DFT results

tetragonal W3Si4 (I4/mmm); GGA-PBEsol; ρ(300 K): 18 uOhm cm
orthorhombic Cu2Se3 (Pmma); r²SCAN; ρ(300 K): 69 uOhm cm
cubic Zr2TcRu (Fm-3m); r²SCAN; ρ(300 K): 4 uOhm cm
CuAl2-type Zr2Ni; GGA-PBEsol; ρ(300 K): 68 uOhm cm